We ran G0W0@r²SCAN on LaTa4O12 (space group Im-3m) and found that its narrowing of the bands at the Fermi level by G0W0 from r2SCAN is -10 %, its occupied bandwidth by G0W0 from r2SCAN is 6.36 eV and its quasiparticle weight Z at the Fermi level by G0W0 from r2SCAN is 0.484.

When rhombohedral In3Te2Se2 (space group No. 166) is calculated with G0W0@r²SCAN, the narrowing of the bands at the Fermi level by G0W0 from r2SCAN is -5 %, the occupied bandwidth by G0W0 from r2SCAN is 7.16 eV and the quasiparticle weight Z at the Fermi level by G0W0 from r2SCAN is 0.704.

We ran G0W0@r²SCAN on InSnO2 (space group R-3m) and found that its narrowing of the bands at the Fermi level by G0W0 from r2SCAN is -4 %, its occupied bandwidth by G0W0 from r2SCAN is 9.99 eV and its quasiparticle weight Z at the Fermi level by G0W0 from r2SCAN is 0.721.

We ran G0W0@r²SCAN on orthorhombic HfAs2 (space group No. 62) and found that its narrowing of the bands at the Fermi level by G0W0 from r2SCAN is -6 %, its occupied bandwidth by G0W0 from r2SCAN is 7.25 eV and its quasiparticle weight Z at the Fermi level by G0W0 from r2SCAN is 0.746.

When Ti3Se2S4 (space group P3m1) is calculated with G0W0@r²SCAN, the narrowing of the bands at the Fermi level by G0W0 from r2SCAN is -26 %, the occupied bandwidth by G0W0 from r2SCAN is 5.80 eV and the quasiparticle weight Z at the Fermi level by G0W0 from r2SCAN is 0.65.

When tetragonal In3GaTe4 (space group No. 121) is calculated with G0W0@r²SCAN, the narrowing of the bands at the Fermi level by G0W0 from r2SCAN is -18 %, the occupied bandwidth by G0W0 from r2SCAN is 7.23 eV and the quasiparticle weight Z at the Fermi level by G0W0 from r2SCAN is 0.773.

When tetragonal CaGa2Al2 (space group No. 139) is calculated with G0W0@r²SCAN, the narrowing of the bands at the Fermi level by G0W0 from r2SCAN is -3 %, the occupied bandwidth by G0W0 from r2SCAN is 10.86 eV and the quasiparticle weight Z at the Fermi level by G0W0 from r2SCAN is 0.734.

We ran G0W0@r²SCAN on cubic SnC (space group No. 225) and found that its narrowing of the bands at the Fermi level by G0W0 from r2SCAN is 0.00 %, its occupied bandwidth by G0W0 from r2SCAN is 9.29 eV and its quasiparticle weight Z at the Fermi level by G0W0 from r2SCAN is 0.731.

We ran G0W0@r²SCAN on KHgSb (space group P63/mmc) and found that its narrowing of the bands at the Fermi level by G0W0 from r2SCAN is -15 %, its occupied bandwidth by G0W0 from r2SCAN is 5.68 eV and its quasiparticle weight Z at the Fermi level by G0W0 from r2SCAN is 0.747.

We ran G0W0@r²SCAN on tetragonal Sn5SbTe4 (space group No. 139) and found that its narrowing of the bands at the Fermi level by G0W0 from r2SCAN is -4 %, its occupied bandwidth by G0W0 from r2SCAN is 8.32 eV and its quasiparticle weight Z at the Fermi level by G0W0 from r2SCAN is 0.752.

We ran G0W0@r²SCAN on monoclinic Li3Sn4Se8 (space group No. 12) and found that its narrowing of the bands at the Fermi level by G0W0 from r2SCAN is -9 %, its occupied bandwidth by G0W0 from r2SCAN is 9.21 eV and its quasiparticle weight Z at the Fermi level by G0W0 from r2SCAN is 0.705.

When monoclinic KPb4S5 (space group No. 12) is calculated with G0W0@r²SCAN, the narrowing of the bands at the Fermi level by G0W0 from r2SCAN is -1 %, the occupied bandwidth by G0W0 from r2SCAN is 4.56 eV and the quasiparticle weight Z at the Fermi level by G0W0 from r2SCAN is 0.665.

We ran G0W0@r²SCAN on rhombohedral InGeTe2 (space group No. 166) and found that its narrowing of the bands at the Fermi level by G0W0 from r2SCAN is -2 %, its occupied bandwidth by G0W0 from r2SCAN is 6.39 eV and its quasiparticle weight Z at the Fermi level by G0W0 from r2SCAN is 0.75.

When cubic ZnIn5S8 (space group No. 216) is calculated with G0W0@r²SCAN, the narrowing of the bands at the Fermi level by G0W0 from r2SCAN is -8 %, the occupied bandwidth by G0W0 from r2SCAN is 1.47 eV and the quasiparticle weight Z at the Fermi level by G0W0 from r2SCAN is 0.683.

We ran G0W0@r²SCAN on NbO (space group Pm-3m) and found that its narrowing of the bands at the Fermi level by G0W0 from r2SCAN is 2 %, its occupied bandwidth by G0W0 from r2SCAN is 9.49 eV and its quasiparticle weight Z at the Fermi level by G0W0 from r2SCAN is 0.688.

When 3R-TaS2 (space group No. 160) is calculated with G0W0@r²SCAN, the narrowing of the bands at the Fermi level by G0W0 from r2SCAN is 2 %, the occupied bandwidth by G0W0 from r2SCAN is 6.71 eV and the quasiparticle weight Z at the Fermi level by G0W0 from r2SCAN is 0.643.